Computed values

compound	space group	system	functional	remark	ionization potential [eV]
InGa4NAs4	R3m	(11-20) surface, 7.8 Å film	HSE06	-	5.5
SrCa2Te3	P-3m1	(10-10) surface, 11.8 Å film	HSE12s+SOC	-	4.0
ordered InSe0.75S0.25	P2/m	two-dimensional structure, 1-layer	rVV10	doubtful	6.2
SrCu2Se2 (11-20) surface	P-3m1	film 6.2 angstroms in thickness	r²SCAN	-	3.7
LiLaGe2 (001) surface	Pnma	film 5.4 angstroms in thickness	PBEsol	-	3.4
ordered Mg0.2Hg0.8Se (100) surface	I-4m2	film 8.7 angstroms in thickness	PBEsol	-	5.5
CsLi2Sb	Pmmn	(100) surface, 19.1 Å film	r²SCAN+SOC	-	3.4
ordered Ba0.2Sr0.8O (010) surface	C2/m	film 7.3 angstroms in thickness	r²SCAN+D4	-	3.1
RbScTe2 (11-20) surface	R-3m	film 6.4 angstroms in thickness	PBEsol	-	4.1
CsCaBr3	Cmcm	(100) surface, 8.6 Å film	BLYP	-	5.3
CaMnF6 (100) surface	C2/m	film 11.7 angstroms in thickness	PBEsol	-	8.0
SrBiO2Br (010) surface	P21/m	film 8.5 angstroms in thickness	LDA	-	6.0